{"formula": "bare W(110)", "case": "reaction Hf(NMe2)4 → Hf(NMe2)3* + NMe2* (Hf(NMe2)4 = tetrakis(dimethylamido)hafnium) at a full inhibitor layer of bis(dimethylamino)dimethylsilane (bound by SiMe2(NMe2)2 → SiC4H12N* + C2H6N*; 1.3 per nm²), 1.48 nm² cell", "xc": "rev-vdW-DF2//r²SCAN+rVV10", "remark": "not checked against measurements; the inhibitors move aside, over an unknown barrier", "ΔE, separated reactants → adsorbed products [eV]": 1.17}